First-principles data

Crystal, Symmetry, System, Method, Remark, CQ(⁵⁵Mn) [MHz]
diamond cubic silicon, -, "Mn_i, charge +2, spin 5/2, about Td symmetry, nucleus: Mn with 10 Si at 2.48 to 2.77 Å, part of the defect and with the most spin", PBEsol on HSE06 geometries, not checked against measurements, 0.00
4H-silicon carbide, P63mc, "Mn_Si, 4H polytype, charge -1, spin 2, on the quasi-cubic site of Si, about Cs symmetry, nucleus: Mn with 4 C at 2.01 to 2.04 Å, part of the defect and with the most spin", r2SCAN on HSE06 geometries, not checked against measurements, 85.5
B4 zinc oxide, -, "Mn_Zn, charge +1, spin 2, about Cs symmetry, nucleus: Mn with 4 O at 1.88 to 1.94 Å, part of the defect and with the most spin", DD-PBE0 on HSE06 geometries, not checked against measurements, -56.8